Calculated properties

gaseous BaS, name: barium monosulfide / G0W0@ωB97X-D3(BJ)//ωB97X-D3(BJ) (remark: not checked against measurements) / IE of occupied level 2, numbered from the top with degenerate levels merged: 6.0 eV / IE of occupied level 3, numbered from the top with degenerate levels merged: 15.7 eV
gaseous Sn(OH)(acac), name: (acetylacetonato)(hydroxo)tin / G0W0@ωB97X-D3(BJ)//ωB97X-D3(BJ) (remark: not checked against measurements) / IE of occupied level 2, numbered from the top with degenerate levels merged: 9.3 eV / IE of occupied level 3, numbered from the top with degenerate levels merged: 10.3 eV / IE of occupied level 4, numbered from the top with degenerate levels merged: 10.7 eV / IE of occupied level 5, numbered from the top with degenerate levels merged: 11.1 eV / IE of occupied level 6, numbered from the top with degenerate levels merged: 12.4 eV / IE of occupied level 7, numbered from the top with degenerate levels merged: 12.9 eV
gaseous MgCp(NHMe), name: (cyclopentadienyl)(methylamido)magnesium / G0W0@ωB97X-D3(BJ)//ωB97X-D3(BJ) (remark: not checked against measurements) / IE of occupied level 2, numbered from the top with degenerate levels merged: 9.0 eV / IE of occupied level 3, numbered from the top with degenerate levels merged: 11.0 eV / IE of occupied level 4, numbered from the top with degenerate levels merged: 13.2 eV / IE of occupied level 5, numbered from the top with degenerate levels merged: 13.8 eV / IE of occupied level 6, numbered from the top with degenerate levels merged: 13.9 eV / IE of occupied level 7, numbered from the top with degenerate levels merged: 15.0 eV
gaseous TeCl(NHMe), name: chloro(methylamido)tellurium / G0W0@ωB97X-D3(BJ)//ωB97X-D3(BJ) (remark: not checked against measurements) / IE of occupied level 2, numbered from the top with degenerate levels merged: 10.0 eV / IE of occupied level 3, numbered from the top with degenerate levels merged: 11.3 eV / IE of occupied level 4, numbered from the top with degenerate levels merged: 11.8 eV / IE of occupied level 5, numbered from the top with degenerate levels merged: 12.3 eV / IE of occupied level 6, numbered from the top with degenerate levels merged: 13.5 eV / IE of occupied level 7, numbered from the top with degenerate levels merged: 14.8 eV
gaseous AlCl2(SH), name: dichloro(sulfanyl)aluminium / G0W0@ωB97X-D3(BJ)//ωB97X-D3(BJ) (remark: not checked against measurements) / IE of occupied level 2, numbered from the top with degenerate levels merged: 11.9 eV / IE of occupied level 3, numbered from the top with degenerate levels merged: 12.3 eV / IE of occupied level 4, numbered from the top with degenerate levels merged: 13.0 eV / IE of occupied level 5, numbered from the top with degenerate levels merged: 13.7 eV / IE of occupied level 6, numbered from the top with degenerate levels merged: 14.7 eV / IE of occupied level 7, numbered from the top with degenerate levels merged: 15.7 eV
gaseous GaF, name: gallium monofluoride / G0W0@ωB97X-D3(BJ)//ωB97X-D3(BJ) (remark: not checked against measurements) / IE of occupied level 2, numbered from the top with degenerate levels merged: 13.6 eV / IE of occupied level 3, numbered from the top with degenerate levels merged: 15.4 eV / IE of occupied level 4, numbered from the top with degenerate levels merged: 26.9 eV / IE of occupied level 5, numbered from the top with degenerate levels merged: 34.7 eV
gaseous MgH(OMe), name: hydrido(methoxo)magnesium / G0W0@ωB97X-D3(BJ)//ωB97X-D3(BJ) (remark: not checked against measurements) / IE of occupied level 2, numbered from the top with degenerate levels merged: 10.7 eV / IE of occupied level 3, numbered from the top with degenerate levels merged: 14.9 eV / IE of occupied level 4, numbered from the top with degenerate levels merged: 14.9 eV / IE of occupied level 5, numbered from the top with degenerate levels merged: 21.5 eV / IE of occupied level 6, numbered from the top with degenerate levels merged: 29.5 eV
gaseous SnH2(OMe)2, name: dihydridodimethoxotin / G0W0@ωB97X-D3(BJ)//ωB97X-D3(BJ) (remark: not checked against measurements) / IE of occupied level 2, numbered from the top with degenerate levels merged: 10.8 eV / IE of occupied level 3, numbered from the top with degenerate levels merged: 11.4 eV / IE of occupied level 4, numbered from the top with degenerate levels merged: 12.5 eV / IE of occupied level 5, numbered from the top with degenerate levels merged: 13.9 eV / IE of occupied level 6, numbered from the top with degenerate levels merged: 15.0 eV / IE of occupied level 7, numbered from the top with degenerate levels merged: 15.1 eV
gaseous PbO, name: lead monoxide / G0W0@ωB97X-D3(BJ)//ωB97X-D3(BJ) (remark: not checked against measurements) / IE of occupied level 2, numbered from the top with degenerate levels merged: 15.4 eV / IE of occupied level 3, numbered from the top with degenerate levels merged: 25.7 eV
gaseous PbBr2, name: lead dibromide / G0W0@ωB97X-D3(BJ)//ωB97X-D3(BJ) (remark: not checked against measurements) / IE of occupied level 2, numbered from the top with degenerate levels merged: 10.1 eV / IE of occupied level 3, numbered from the top with degenerate levels merged: 10.3 eV / IE of occupied level 4, numbered from the top with degenerate levels merged: 10.8 eV / IE of occupied level 5, numbered from the top with degenerate levels merged: 11.1 eV / IE of occupied level 6, numbered from the top with degenerate levels merged: 11.7 eV / IE of occupied level 7, numbered from the top with degenerate levels merged: 16.7 eV
gaseous AlCl2(NEt2), name: dichloro(diethylamido)aluminium / G0W0@ωB97X-D3(BJ)//ωB97X-D3(BJ) (remark: not checked against measurements) / IE of occupied level 2, numbered from the top with degenerate levels merged: 11.8 eV / IE of occupied level 3, numbered from the top with degenerate levels merged: 11.8 eV / IE of occupied level 4, numbered from the top with degenerate levels merged: 12.1 eV / IE of occupied level 5, numbered from the top with degenerate levels merged: 12.4 eV / IE of occupied level 6, numbered from the top with degenerate levels merged: 12.6 eV / IE of occupied level 7, numbered from the top with degenerate levels merged: 13.1 eV
gaseous PbO2, name: lead dioxide / G0W0@ωB97X-D3(BJ)//ωB97X-D3(BJ) (remark: not checked against measurements) / IE of occupied level 2, numbered from the top with degenerate levels merged: 11.8 eV / IE of occupied level 3, numbered from the top with degenerate levels merged: 12.1 eV / IE of occupied level 4, numbered from the top with degenerate levels merged: 16.2 eV / IE of occupied level 5, numbered from the top with degenerate levels merged: 27.8 eV / IE of occupied level 6, numbered from the top with degenerate levels merged: 27.8 eV
gaseous InCl2(OH), name: dichloro(hydroxo)indium / G0W0@ωB97X-D3(BJ)//ωB97X-D3(BJ) (remark: not checked against measurements) / IE of occupied level 2, numbered from the top with degenerate levels merged: 11.9 eV / IE of occupied level 3, numbered from the top with degenerate levels merged: 12.0 eV / IE of occupied level 4, numbered from the top with degenerate levels merged: 12.6 eV / IE of occupied level 5, numbered from the top with degenerate levels merged: 12.6 eV / IE of occupied level 6, numbered from the top with degenerate levels merged: 13.1 eV / IE of occupied level 7, numbered from the top with degenerate levels merged: 14.8 eV
gaseous SnF4(NH3), name: amminetetrafluorotin / G0W0@ωB97X-D3(BJ)//ωB97X-D3(BJ) (remark: not checked against measurements) / IE of occupied level 2, numbered from the top with degenerate levels merged: 14.2 eV / IE of occupied level 3, numbered from the top with degenerate levels merged: 14.6 eV / IE of occupied level 4, numbered from the top with degenerate levels merged: 14.9 eV / IE of occupied level 5, numbered from the top with degenerate levels merged: 16.1 eV / IE of occupied level 6, numbered from the top with degenerate levels merged: 16.4 eV / IE of occupied level 7, numbered from the top with degenerate levels merged: 18.8 eV
gaseous BaO, name: barium monoxide / G0W0@ωB97X-D3(BJ)//ωB97X-D3(BJ) (remark: not checked against measurements) / IE of occupied level 2, numbered from the top with degenerate levels merged: 6.2 eV / IE of occupied level 3, numbered from the top with degenerate levels merged: 21.1 eV
gaseous Al(OAc), name: (acetato)aluminium / G0W0@ωB97X-D3(BJ)//ωB97X-D3(BJ) (remark: not checked against measurements) / IE of occupied level 2, numbered from the top with degenerate levels merged: 11.9 eV / IE of occupied level 3, numbered from the top with degenerate levels merged: 13.5 eV / IE of occupied level 4, numbered from the top with degenerate levels merged: 14.5 eV / IE of occupied level 5, numbered from the top with degenerate levels merged: 15.0 eV / IE of occupied level 6, numbered from the top with degenerate levels merged: 16.7 eV / IE of occupied level 7, numbered from the top with degenerate levels merged: 17.0 eV
gaseous GaCl2(NHtBu), name: (tert-butylamido)dichlorogallium / G0W0@ωB97X-D3(BJ)//ωB97X-D3(BJ) (remark: not checked against measurements) / IE of occupied level 2, numbered from the top with degenerate levels merged: 11.4 eV / IE of occupied level 3, numbered from the top with degenerate levels merged: 11.6 eV / IE of occupied level 4, numbered from the top with degenerate levels merged: 11.8 eV / IE of occupied level 5, numbered from the top with degenerate levels merged: 12.3 eV / IE of occupied level 6, numbered from the top with degenerate levels merged: 12.4 eV / IE of occupied level 7, numbered from the top with degenerate levels merged: 12.8 eV
gaseous InMe2(SH), name: dimethyl(sulfanyl)indium / G0W0@ωB97X-D3(BJ)//ωB97X-D3(BJ) (remark: not checked against measurements) / IE of occupied level 2, numbered from the top with degenerate levels merged: 9.7 eV / IE of occupied level 3, numbered from the top with degenerate levels merged: 9.9 eV / IE of occupied level 4, numbered from the top with degenerate levels merged: 12.8 eV / IE of occupied level 5, numbered from the top with degenerate levels merged: 14.1 eV / IE of occupied level 6, numbered from the top with degenerate levels merged: 14.1 eV / IE of occupied level 7, numbered from the top with degenerate levels merged: 21.7 eV
gaseous InF3(OMe2), name: (dimethyl ether)trifluoroindium / G0W0@ωB97X-D3(BJ)//ωB97X-D3(BJ) (remark: not checked against measurements) / IE of occupied level 2, numbered from the top with degenerate levels merged: 13.3 eV / IE of occupied level 3, numbered from the top with degenerate levels merged: 13.6 eV / IE of occupied level 4, numbered from the top with degenerate levels merged: 14.3 eV / IE of occupied level 5, numbered from the top with degenerate levels merged: 14.4 eV / IE of occupied level 6, numbered from the top with degenerate levels merged: 15.3 eV / IE of occupied level 7, numbered from the top with degenerate levels merged: 15.8 eV